Q: What does WC give for Cu2AlGaO4 (P-3m1) (1 + 1 superlattice) (remark: doubtful)?
A: The directional harmonic mean hole mass ⟨1/mh*⟩⁻¹ is 2.121 m0.

Task: estimate the HSE06 result for SrPtSi2Ge (I4mm).
Answer: E_form -0.68 eV/atom

Task: estimate the r2SCAN result for ordered InSe0.5S0.5 (Pmn21) (superlattice period 2 + 2).
Answer: onset of the high-absorption region (α ≥ 10/μm) 2.121 eV, reflectance at 589 nm 34.49 %, optical constant n at 589 nm 3.793, extinction coefficient at 589 nm 0.433, optical constant n at 193 nm 1.725 and extinction coefficient at 193 nm 1.946

Task: estimate the LAK result for ordered Zr0.5Hf0.25Ti0.25Si (P21) (superlattice period 2 + 2) (remark: doubtful: it includes the strain energy of another functional's geometry).
Answer: E_form -0.81 eV/atom